compound	space group	functional	remark	formation energy referenced to the Cmme phases of CsAuHgTe2 and CsAuZnTe2 [meV per atom]
ordered CsAuZn0.5Hg0.5Te2	C222	hybrid DFT (HSE06)	doubtful: it includes the strain energy of another functional's geometry	1.014